DFT results

* Ga4SeS3Te2 in Cm: PET-MAD-S 1.6 (machine-learned potential) transverse speed of sound in a polycrystal 2.178 km/s, elastic Debye temperature 239.9 K
* Sc2AlInN4 in Pm: PBEsol transverse speed of sound in a polycrystal 3.346 km/s, elastic Debye temperature 471.0 K
* Ba2Ag3HgGa6 in P-6m2, hexagonal: PET-MAD-S 1.6 (machine-learned potential) transverse speed of sound in a polycrystal 1.675 km/s, elastic Debye temperature 198.9 K
* HfTi2Ru6Fe3C3 in C2/m: PET-OMat-S (machine-learned potential) transverse speed of sound in a polycrystal 4.001 km/s, elastic Debye temperature 570.8 K
* Sc2TaNbO8 in Immm, orthorhombic: PBEsol transverse speed of sound in a polycrystal 4.037 km/s, elastic Debye temperature 589.5 K
* Ca4Zn2N2BiSb in Pm, monoclinic: PBEsol transverse speed of sound in a polycrystal 2.494 km/s, elastic Debye temperature 296.1 K
* CsKAcBiTe4 in P2/m, monoclinic: MACE-MPA-0 (machine-learned potential) transverse speed of sound in a polycrystal 1.527 km/s, elastic Debye temperature 144.7 K
* Mo4AsP3 in Pm: r²SCAN transverse speed of sound in a polycrystal 3.814 km/s, elastic Debye temperature 512.1 K
* Zr6AlGaN2 in Amm2: MACE-MPA-0 (machine-learned potential) transverse speed of sound in a polycrystal 3.411 km/s, elastic Debye temperature 438.3 K
* Ni7Ru in P-6m2, hexagonal: MACE-MPA-0 (machine-learned potential) transverse speed of sound in a polycrystal 3.102 km/s, elastic Debye temperature 459.8 K
* La4CuPdSn8 in Cm: MACE-MPA-0 (machine-learned potential) transverse speed of sound in a polycrystal 2.121 km/s, elastic Debye temperature 233.8 K
* Sc6As2PSb3 in C2/m: MACE-MPA-0 (machine-learned potential) transverse speed of sound in a polycrystal 2.969 km/s, elastic Debye temperature 347.1 K
* Pb12S10TeSe in C2/m, monoclinic: PET-OMAD-S (machine-learned potential) transverse speed of sound in a polycrystal 1.740 km/s, elastic Debye temperature 193.9 K
* La4Cu4As3P in Imm2, orthorhombic: PET-OMat-S (machine-learned potential) transverse speed of sound in a polycrystal 2.891 km/s, elastic Debye temperature 344.3 K
* Mn5CuGe2 in Amm2, orthorhombic: SevenNet-0 (machine-learned potential) (remark: doubtful: it relaxed to a cell whose proportions differ from the given one's by over 8%) transverse speed of sound in a polycrystal 1.940 km/s, elastic Debye temperature 280.2 K
* HfTi3Pt18In2 in I4mm: PET-OMAD-S (machine-learned potential) transverse speed of sound in a polycrystal 2.269 km/s, elastic Debye temperature 304.5 K
* Sc4AlInSi4 in P4/m, tetragonal: SevenNet-l3i5 (machine-learned potential) transverse speed of sound in a polycrystal 3.189 km/s, elastic Debye temperature 403.7 K
* YLu3Sc4In4O2 in Amm2: SevenNet-0 (machine-learned potential) transverse speed of sound in a polycrystal 1.739 km/s, elastic Debye temperature 206.8 K
* In10N2As5PSb2 in Pm, monoclinic: PET-OMAD-S (machine-learned potential) transverse speed of sound in a polycrystal 1.891 km/s, elastic Debye temperature 212.6 K
* ZrPtNi2Pd2 in Imm2: HISS transverse speed of sound in a polycrystal 2.594 km/s, elastic Debye temperature 356.9 K
* In3Bi3Se7S in R3m, rhombohedral: PET-OMAD-S (machine-learned potential) transverse speed of sound in a polycrystal 1.318 km/s, elastic Debye temperature 143.8 K
* Fe4Ni3Pt3Cu2 in I4/mmm, tetragonal: EAM (force field) transverse speed of sound in a polycrystal 1.939 km/s, elastic Debye temperature 286.1 K
* Nb8Mn5Fe3 in Pm-3m, cubic: PBEsol transverse speed of sound in a polycrystal 2.989 km/s, elastic Debye temperature 416.0 K
* KRb2Ag3O6 in P2/m: PBEsol transverse speed of sound in a polycrystal 2.043 km/s, elastic Debye temperature 266.5 K